orthorhombic scandium monosilicide (010)/orthorhombic zirconium disilicide (021) by r2SCAN+rVV10 → ideal work of separation 1.95 J/m2, shortest nearest-neighbor distance across the interface 2.37 Å, contact potential difference V_CPD -2.15 eV
Fd-3m Si(100) on Cmc21 Bi2GeO5(100) by r2SCAN+rVV10 → ideal work of separation 2.68 J/m2, shortest nearest-neighbor distance across the interface 1.65 Å, dipole-induced potential shift at the interface -0.67 eV
cubic copper tantalum sulfide (110)/hexagonal tungsten disulfide (0001) by r2SCAN+rVV10 → ideal work of separation 0.38 J/m2, shortest nearest-neighbor distance across the interface 2.20 Å, dipole-induced potential shift at the interface 0.46 eV
substitutional Bi on the Si site at the NiSi(010)/Si(001) interface, 1.69×10¹⁴ cm⁻² by r2SCAN (remark: an idealized interface; this method failed its lab check) → energy on the substitutional site in the interior of Si relative to the main interface site 0.88 eV, E(Si site, 7th Si atomic layer) − E(main interface site) 0.79 eV, E(Si site, 3rd atomic layer of Si) − E(main interface site) 0.38 eV, dopant energy on the Si lattice site in the second Si atomic layer from the interface, relative to the primary interface site 0.23 eV, site energy w.r.t. the main interface site (substitutional, 1st Si atomic layer) 0.00 eV, energy at the Si site in bulk NiSi relative to the main interface site 1.69 eV
hexagonal tungsten carbide (11-20)/orthorhombic dicalcium stannide (100) by r2SCAN+rVV10 → shortest nearest-neighbor distance across the interface 2.34 Å, dipole-induced potential shift at the interface 2.48 eV
rhombohedral bismuth ferrite (11-20)/orthorhombic lanthanum indate (100) by r2SCAN+rVV10 → ideal work of separation 2.38 J/m2, shortest nearest-neighbor distance across the interface 1.93 Å, dipole-induced potential shift at the interface 0.91 eV
hexagonal tantalum disulfide (0001)/tetragonal Si3Ge(110) [diamond structure (100)] by r2SCAN+rVV10 → shortest nearest-neighbor distance across the interface 2.14 Å, dipole-induced potential shift at the interface 1.61 eV
amorphous Zr0.6La0.4O1.8 on 4H-SiC by dielectric-dependent PBE0 (remark: a learned potential made the glass) → calculated insulator band gap 5.532 eV
hexagonal nickel arsenide (10-10)/cubic cobalt monosilicide (110) by r2SCAN+rVV10 → ideal work of separation 2.09 J/m2, shortest nearest-neighbor distance across the interface 2.23 Å, contact potential difference V_CPD 0.01 eV
P3121 BeF2(10-10) on P63/mmc K3Sb(0001) by r2SCAN+rVV10 with HSE06 band edges → hole barrier from BeF2 into K3Sb -7.23 eV, electron barrier from K3Sb into BeF2 2.97 eV
Ti5Si3 on Si(001), with segregated Mg by r2SCAN → specific interface energy γi 0.92 J/m2
R-3m B(01-12) on C2/c LiTa3O8(010) by r2SCAN+rVV10 with HSE06 band edges → hole barrier from B into LiTa3O8 3.62 eV, electron barrier from LiTa3O8 into B 0.77 eV
cubic hafnium nitride (100)/cubic gold(100) by r2SCAN+rVV10 → ideal work of separation 2.51 J/m2, shortest nearest-neighbor distance across the interface 2.74 Å, contact potential difference V_CPD -2.99 eV
palladium(001)/rutile-type silica(100) stack by r2SCAN+rVV10 (remark: this method failed a lab check: a work of adhesion's change between two substrates) → ideal work of separation 0.51 J/m2, work of adhesion (capped at twice the metal surface energy) 0.51 J/m2, equilibrium contact angle 139 deg
zinc(0001)/single-layer platinum diselenide junction by r2SCAN+rVV10 with HSE06 band edges (remark: this method failed a lab check: a barrier's change between two contacts, against spectra) → electron Schottky barrier 0.601 eV, hole Schottky barrier 1.14 eV
amorphous alumina with a largely disordered Tl3Mo overlayer by r2SCAN (remark: a learned potential made the glass) → work function of the metal surface exposed by separating the interface 3.615 eV, unrelaxed W_sep 0.527 J/m2
indium(101)/dimolybdenum nitride (001) stack by r2SCAN+rVV10 → ideal work of separation 2.04 J/m2, work of adhesion (capped at twice the metal surface energy) 1.03 J/m2, equilibrium contact angle 0 deg, film–substrate separation 2.10 Å
cubic silver(100)/cubic lutetium nitride (100) by r2SCAN+rVV10 (remark: this method failed a lab check: work of separation) → ideal work of separation 1.22 J/m2
C49-TiSi2 deposited on silicon(100), with Zr segregated at the interface by r2SCAN → specific interface energy γi 1.09 J/m2
amorphous alumina with a crystalline zirconium nitride overlayer, interfacial oxygen 4.5 nm⁻² by r2SCAN (remark: a learned potential made the glass) → work function of the metal surface exposed by separating the interface 5.164 eV
Mn in Ir at 850 K by r2SCAN → grain boundary segregation free energy -0.116 eV, segregation energy at the most favourable site -0.207 eV, solute misfit volume -0.903 Å^3
titanium(0001)/lithium oxide (110) stack by r2SCAN+rVV10 → film–substrate separation 2.30 Å
tetragonal niobium tetratelluride (110)/monoclinic SrGa4O7(001) by r2SCAN+rVV10 (remark: this method failed a lab check: work of separation) → ideal work of separation 0.45 J/m2
P63mc InN(0001)A on P-6m2 InSe(0001) by r2SCAN+rVV10 → ideal work of separation 0.55 J/m2, shortest nearest-neighbor distance across the interface 1.81 Å
amorphous Hf0.7Al0.3O1.35N0.34–indium phosphide interface by r2SCAN with hybrid band edges (remark: a learned potential made the glass; this method failed its lab check) → conduction band offset (Hf0.7Al0.3O1.35N0.34 minus InP) 2.353 eV, valence band offset (barrier for holes from InP into Hf0.7Al0.3O1.35N0.34) 1.218 eV
tetragonal FeNi(100)/cubic gallium antimonide (110) by r2SCAN+rVV10 → shortest nearest-neighbor distance across the interface 2.42 Å, dipole-induced potential shift at the interface 0.03 eV
orthorhombic silicon disulfide (010)/tetragonal scandium vanadate (101) by r2SCAN+rVV10 → ideal work of separation 0.29 J/m2, shortest nearest-neighbor distance across the interface 2.87 Å, dipole-induced potential shift at the interface -0.25 eV
yttrium diboride deposited on germanium(111) by r2SCAN → specific interface energy γi -0.01 J/m2
hexagonal trititanium aluminide (0001)/cubic NiMnSb(100) by r2SCAN+rVV10 → ideal work of separation 3.86 J/m2, shortest nearest-neighbor distance across the interface 2.21 Å, contact potential difference V_CPD 0.47 eV
orthorhombic scandium monosilicide (010)/orthorhombic InSbS3(001) interface by r2SCAN+rVV10 with HSE06 band edges (remark: this method failed a lab check: a barrier's change between two metals on one substrate) → electron Schottky barrier -0.03 eV, hole Schottky barrier 2.18 eV
cubic cobalt(100)/tetragonal Ba2OTe(001) interface by r2SCAN+rVV10 with HSE06 band edges (remark: this method failed a lab check: a barrier's change between two metals on one substrate) → electron Schottky barrier -0.02 eV, hole Schottky barrier 2.44 eV
amorphous Ti0.6Hf0.4O1.71N0.19 on Si by dielectric-dependent PBE0 (remark: a learned potential made the glass; this method failed its lab check) → calculated insulator band gap 4.286 eV